First-principles data

[LAK on r²SCAN geometries] amorphous InGaZnO4, Ga atom (bonded to 5 O; to 6 O without the defect; 2.36 Å from the defect) at an O vacancy (charge 0; the missing O was bonded to 2 In and 2 Ga; nearest metals In at 1.6 Å, Ga at 2.0 Å, Ga at 2.4 Å, In at 2.6 Å and Zn at 2.9 Å) (remark: such values missed their lab check; a learned potential made the glass): ⁷¹Ga quadrupolar coupling constant C_Q = 14.2 MHz
[r²SCAN+rVV10] SiO2 (amorphous, surface OH: 4.1 nm⁻²), band of the bend of OH bonded to Si (mixed with the Si-O stretch of OH bonded to Si; motion of the slab's own bonds; the higher in wavenumber of 2 such; 2 modes per cell) at the reacting site before the step O-H* + O-SiCl3* → (O)2SiCl2* + HCl (earlier: SiCl4 binds at O-H and loses Cl as HCl), 1.5 nm² surface cell (remark: such values missed their lab check in r2SCAN+rVV10; one small patch, and a learned potential made the glass): intensity-weighted mean harmonic frequency = 1045 cm⁻¹, harmonic frequency of the deuterated isotopologue (D replacing H) = 940 cm⁻¹